Computed values

According to HISS, In_Al near the a-Al$_{2}$O$_{3}$/a-InGaZnO$_{4}$ interface (4.5 Å into the amorphous Al2O3 from interface 2, at a site bonded to 5 O) (remark: one site in one model; shallow levels aren't counted) has a Fermi-level-independent charge state in the band gap of amorphous InGaZnO$_{4}$ of 0.00 e.
According to rev-vdW-DF2, SiOC(CH3)(CHC(CH3)(O)) adsorbed on Co/Si-terminated CoSi2(110) has a net Bader charge of the adsorbate of -0.85 e, a work function change upon adsorption at one adsorbate per 1.21 nm² of -0.46 eV and an upper end of the adsorbate's harmonic vibrational spectrum of 3052 cm⁻¹.
At the RPBE//r²SCAN+rVV10 level, the removal of one surface atom as GeH(g) on HF/Si$_{0.5}$Ge$_{0.5}$(100)-p(2×2) (buckled dimers) at 6.5 HF nm⁻², from the clean surface (1.23 nm² cell) (remark: not checked against measurements; a rebuilt layer, which a real surface needn't reach; an upper bound; one random arrangement of the alloy) shows an energy of removal at the most favourable site found, using surface ligands where any are needed of 3.79 eV.
At the r2SCAN level, H impurity at the Σ19 (331)/[1-10] symmetric tilt boundary of fcc Cu (interstitial, 0.9 solute atoms per nm²) shows a minimum H-Cu distance of 1.77 Å, a Bader-analysis charge state of the hydrogen solute (negative = electrons gained) of -0.29 e and an extra boundary-normal displacement of the grains compared with the clean boundary (positive = expansion) of 0.03 Å.
At the level of a mean-field microkinetic model on optB88-vdW//rev-vdW-DF2 (worse than guessing on published processes), thermal ALD of TiSi2 on Si-terminated C49-TiSi2(021) (axes a < c < b) from Ti(CH3)2Cp2, then Si2Cl6, then H2 (doses: 10 Pa for 2 s then 100 Pa for 10 s then 100 Pa for 10 s, with 5 s purges) (remark: this model missed its lab check; the model has no sink for the precursor's carbon, so any that stays limits growth; no growth of TiSi2, with solid SiC favoured; that may be false, as this functional puts deposition too far uphill) shows a net Si GPC at 100 °C of 0.00 atoms/nm², a net Ti GPC at 100 °C of 0.00 atoms/nm², a net Si GPC at 200 °C of 0.00 atoms/nm², a net Ti GPC at 200 °C of 0.00 atoms/nm², a net Si GPC at 300 °C of 0.00 atoms/nm² and a net Ti GPC at 300 °C of 0.00 atoms/nm².
At the LDA level, wurtzite ZnO with germanium substituted on 2.08% of cation sites and a compensating cation-vacancy concentration of 2.08% of cation sites (stress-free, one quasi-random Zn46GeO48 cell, single domain) (remark: not checked against measurements) shows a piezoelectric stress constant e33 of 1.29 C m⁻², a piezoelectric stress constant e31 of -0.69 C m⁻², a piezoelectric stress constant e15 of -0.52 C m⁻² and an effective e$_{31}$ of a clamped film of -1.34 C m⁻².
According to r²SCAN ΔSCF on r²SCAN+rVV10 geometries, a Hf atom (in C6H18HfN3; bonded to 3 N, and to 3 N of the surface) of the adsorbed product of the step N-H* + Hf(NMe2)4 → N-Hf(NMe2)3* + HNMe2 on θ-TaN(0001), with a full layer of NH in the places of the next N (coverage 1.12 per nm²) (remark: its lab check passed, but had no case like this; an idealized termination; the program warned about the relaxation's electronic state; the slab is probably too thin, so it may be 0.4 eV off; its calibration, in a metal, may not carry over; the product may have lower forms; less sure for a transition metal in a compound) has a binding energy of the Hf 4f7/2 photoemission line (zero at the Fermi level, calibrated using one measured line) of 15.07 eV.
At the rev-vdW-DF2 level, the reaction SiCl2I* → SiCl2* + I* on Si/Ti-terminated Ti5Si3(0001) (remark: the program warned about an electronic state) shows a breaking Si-I bond distance at the TS of 4.01 Å, a rigid-slab imaginary frequency at the first-order saddle point, given as a positive number of 19 cm⁻¹, a net QTAIM charge on the adsorbate in the transition state of -1.39 e and a zero-point vibrational energy correction to the forward reaction barrier of -0.01 eV.
According to HISS, a Si vacancy with added 2 H near the interface of nitrided SiO2 on 4H-SiC(11-20) (2.2 Å into the 4H-SiC from interface 1) (remark: one site in one model; not checked against measurements) has a total energy gain from adding 2 free H atoms, charge state -2 throughout of 8.81 eV.
According to r²SCAN + T-matrix and Boltzmann transport, Co on C's site in C (Fd-3m) (charge -2, 3 unpaired electrons, no free-carrier scattering, 1e20 defects/cm³) (remark: this method missed its lab check on dopants that give free carriers; leaves out scattering by the defect's spin or reorientation) has a defect contribution to the mean phonon scattering rate at 4 THz of 1.3 ns⁻¹, a defect contribution to the mean phonon scattering rate at 6 THz of 16 ns⁻¹, a defect contribution to the mean phonon scattering rate at 8 THz of 570 ns⁻¹, a defect contribution to the mean phonon scattering rate at 12 THz of 79 ns⁻¹, a defect contribution to the mean phonon scattering rate at 16 THz of 130 ns⁻¹ and a defect contribution to the mean phonon scattering rate at 24 THz of 110 ns⁻¹.
At the PBEsol level, silicon on hafnium's site in a stack of monoclinic HfO$_{2}$(001) sandwiched between TiN(111) electrodes (2.4 Å from the electrode's outer plane at interface 1, at a site bonded to 6 O, 6.3×10¹³ per cm²) (remark: one site in one model; the defect moves or rebonds away from this site) shows a Bader electron transfer from the defect to the electrode of -0.09 and a Q$_{Bader}$(Si) of 1.66 e.
According to detailed balance with unit sticking on r²SCAN+rVV10//rev-vdW-DF2, Al(C$_{2}$H$_{5}$)Cl$_{2}$ on the Al-terminated (110) surface of D0₂₃ ZrAl$_{3}$ (remark: the same calculation in rev-vdW-DF2 missed its lab check on binding energies) has a log10 of the desorption rate constant in s⁻¹ at 200 °C of -4.2, a log10 of the desorption rate constant in s⁻¹ at 300 °C of -0.4 and a log10 of the desorption rate constant in s⁻¹ at 400 °C of 2.2.
According to HISS, In on Ga's site next to interstitial N in wurtzite GaN (P63mc) (net spin 1 μB at charge +2 and 2 μB at charge +1) (remark: the pair isn't bound at some charges; from an extrapolated curve; such barriers missed their lab check, and real ones can be far lower) has a classical barrier for electron capture at charge state +2 (configuration-coordinate diagram) of 0.88 eV.
At the LDA level, cation–anion codoped Pca2₁ ZrO$_{2}$ (V on 6.25% of cation sites, N on 3.12% of anion sites) (stress-free, one quasi-random Zr30V2O62N2 cell, uniform polarization reversal with the polar and spacer layers swapping roles) (remark: the same calculation in r2SCAN+rVV10 missed its lab check; real films switch at far lower fields) shows an intrinsic coercive field from max. dE/dP along the path, forward switching of 8.5 MV/cm and an intrinsic coercive field from the maximum slope of the switching path, backward of 5.2 MV/cm.
According to r2SCAN, an O atom (bonded to 1 In, 1 Ga and 1 Zn; to 1 In, 2 Ga and 1 Zn without the defect; 3.15 Å from the defect) at an O vacancy with one H 2.1 Å away (charge -1; as H on metal; the missing O was bonded to 1 In, 1 Ga and 1 Zn; the metals nearest to the vacant site are Zn at 1.5 Å, Ga at 1.6 Å, In at 2.4 Å, Ga at 3.1 Å and Zn at 3.3 Å) in amorphous In-Ga-Zn oxide (In:Ga:Zn = 1:3:2) (remark: such values missed their lab check; a learned potential made the glass; the structure isn't a minimum in HSE06; metals trap two of the electrons, and in HSE06 such forms are almost never as stable as charge +1) has a ¹⁷O NMR quadrupolar coupling parameter C_Q of -3.17 MHz and a η$_{Q}$ of 0.26.
At the HSE06 level, the magnesium-hydrogen pair ($\mathrm{Mg_{Hf}}$–$\mathrm{H_{i}}$) in o-HfO$_{2}$ (Pca2$_{1}$) (charge 0, spin 1/2, about C1 symmetry, nucleus: Mg with 7 O at 2.05 to 2.41 Å and 1 H at 2.16 Å, part of the defect, 2.1 Å from the atom with the most spin) (remark: this charge is never the stable one; the electron may be partly the host's own; the isotropic part lacks core polarization) shows a ²⁵Mg A-tensor eigenvalue closest to zero of 2.32 MHz, a ²⁵Mg principal hyperfine coupling constant of intermediate magnitude of 3.04 MHz and a largest-magnitude ²⁵Mg A-tensor eigenvalue of 3.05 MHz.